crystal	symmetry	system	theory	remark	result
Al₆CuRu₅	Immm, No. 71	-	v2-sregTM	-	density of states within about 0.4 eV of the Fermi energy 0.518 states/eV per atom
RuPt2Ni2Al5	P4mm	neutral Pt-on-Ni antisite (14-fold site), 40-atom cell, from the pure elements	r2SCAN+rVV10	-	ΔE_f -0.78 eV
ordered In₀.₈Al₀.₂As	I-4, No. 82	(100) surface plane, 9.5 Å film	PBEsol	-	surface formation energy 0.79 J/m2
CaNbBi2O8	Cmmm	(010) surface, 10.7 Å film	vdW-DF-cx	doubtful: it includes the strain energy of another functional's geometry	surface formation energy 0.71 J/m2
ordered Mg₀.₅Zn₀.₅S₀.₂₅Te₀.₇₅	Pm, No. 6	As_S center, 1 in 4	r²SCAN	-	a-axis lattice constant 7.056 Å; unit-cell edge length b 4.297 Å; unit-cell edge length c 7.559 Å; doped-site bond distance d_avg, averaged over the 4 nearest neighbours 2.477 Å; relative variation of the volume per atom 0.776 %
Ga₂Sr₂BaSi₂	Immm, No. 71	(010) surface plane, 12.1 Å film	HSE12s	-	density of states within about 0.2 eV of the Fermi energy 0.417 states/eV per atom
In2PAs	Cm	(010) surface, 6.3 Å film	HSE06	-	E_vac − E_VBM 5.45 eV
Al₄TaTi	I-4m2, No. 119	Nᵢ⁰ center, 24-atom cell, from the pure elements	LDA	doubtful: it includes the strain energy of another functional's geometry	ΔE_f -1.58 eV